DFT results

detailed balance with unit sticking on optB88-vdW//rev-vdW-DF2 gives chd adsorbed on Mo(321) (chd: 1,3-cyclohexadiene) (remark: the same calculation in rev-vdW-DF2 missed its lab check on binding energies) a log10 of the desorption rate constant in s⁻¹ (200 °C) of -12.7, a log10 of the desorption rate constant in s⁻¹ (300 °C) of -7.4 and a log10 of the desorption rate constant in s⁻¹ (400 °C) of -3.8.